DFT results

crystal & system & method & peak pull-back force F$_{max}$(O) [eV/Å] & O rise at F$_{max}$ [Å] & emission angle with respect to the normal at the moment the oxygen escapes the surface [degrees] & lateral kinetic energy of the O atom as it clears the surface [eV] & slab kinetic energy as the O atom clears the surface [eV] & maximum displacement magnitude among slab atoms when the O recoil has just cleared the surface [Å] \\
\hline
m-HfO$_{2}$($\bar{1}$11) fluorinated to 18.3 F atoms/nm² & recoil ejection of O from the surface, kick 50° from the outward normal at a random open azimuth to the O atom, which has 3 O-Hf bonds to the surface and lies 1.84 Å below the highest atom, 1.31 nm² cell at 0 K, one trajectory after a recoil of 14.48 eV & r2SCAN molecular dynamics & 4.73 & 1.09 & 23 & 0.17 & 1.70 & 0.66 \\
WO$_{3}$(001) (monoclinic, clean surface) & recoil ejection of O from the surface, kick along the outward normal to the O atom, which has 1 O-W bond to the surface and is outermost, 1.08 nm² cell at 0 K, one trajectory after a recoil of 8.301 eV & r2SCAN molecular dynamics & 8.26 & 0.44 & 18 & 0.04 & 0.62 & 0.49 \\